Simulation summary

CoPd4Ga5 [P4/mmm]; MACE-MPA-0 (machine-learned potential); bulk modulus 130 GPa
ThBi [P63/mmc]; PET-MAD-S 1.6 (machine-learned potential); bulk modulus 52 GPa